Calculated properties

* wurtzite AlN with Gd on 16.7% of the cation sites, (0001) film at +3% biaxial strain, one quasi-random Al40Gd8N48 cell: DFT-LDA (remark: not checked against measurements) a 3.304 Å, c lattice parameter 4.930 Å
* rutile TiO2 with 2 Ga for Ti and 1 O vacancy in 8 formula units, lowest arrangement found, (110) film clamped to the lattice of IrO2, space group P1, the ideal rutile cell's axes a ≤ b: DFT (PBEsol) (remark: not checked against measurements; for one orientation of the dopants) lattice constant a 4.472 Å, lattice parameter b 4.493 Å, unit cell parameter c 3.155 Å, V_cell/Z 31.67 Å3, max. cell-angle deviation from 90° 2.2 degrees